Computed values

Q: What does r2SCAN give for InMg2SrSi (space group I4mm, no. 107)?
A: The mean net atomic charge of Sr from Bader analysis is 1.37 e, the mean net atomic charge of Mg from Bader analysis is 1.43 e, the mean net atomic charge of In from Bader analysis is -1.92 e and the mean net atomic charge of Si from Bader analysis is -2.31 e.

Task: estimate the r2SCAN result for Y2Zn5In (space group Cmcm).
Answer: mean net atomic charge of Y from Bader analysis 1.64 e, mean net atomic charge of Zn from Bader analysis -0.44 e and mean net atomic charge of In from Bader analysis -1.07 e

Q: What does r2SCAN give for Ga2Au2La (space group I4/mmm, no. 139)?
A: The mean net atomic charge of La from Bader analysis is 1.64 e, the mean net atomic charge of Au from Bader analysis is -0.94 e and the mean net atomic charge of Ga from Bader analysis is 0.12 e.

Task: estimate the r2SCAN+rVV10 result for C8H20Cl2N2O3Pt (space group P-1, no. 2).
Answer: mean net atomic charge of N from Bader analysis -1.03 e, mean net atomic charge of H from Bader analysis 0.12 e, mean net atomic charge of Pt from Bader analysis 1.34 e, mean net atomic charge of C from Bader analysis 0.34 e, mean net atomic charge of O from Bader analysis -1.15 e and mean net atomic charge of Cl from Bader analysis -0.49 e

Task: estimate the r2SCAN result for ordered Ti2In0.5Al0.5C (space group P-6m2, no. 187).
Answer: mean net atomic charge of Ti from Bader analysis 1.46 e, mean net atomic charge of In from Bader analysis -0.83 e, mean net atomic charge of Al from Bader analysis -0.83 e and mean net atomic charge of C from Bader analysis -2.10 e

Q: What does r2SCAN+rVV10 give for Ra3Na4Sb4 (space group Immm, no. 71)?
A: The mean net atomic charge of Na from Bader analysis is 0.77 e, the mean net atomic charge of Ra from Bader analysis is 1.29 e and the mean net atomic charge of Sb from Bader analysis is -1.74 e.

Task: estimate the r2SCAN result for Mg2TlCs2F7 (space group I4/mmm, no. 139).
Answer: mean net atomic charge of Cs from Bader analysis 0.90 e, mean net atomic charge of Tl from Bader analysis 0.87 e, mean net atomic charge of Mg from Bader analysis 1.80 e and mean net atomic charge of F from Bader analysis -0.89 e

Q: What does r2SCAN+rVV10 give for MnP2S8 (space group P-1, no. 2)?
A: The mean net atomic charge of Mn from Bader analysis is 1.35 e, the mean net atomic charge of P from Bader analysis is 1.58 e and the mean net atomic charge of S from Bader analysis is -0.56 e.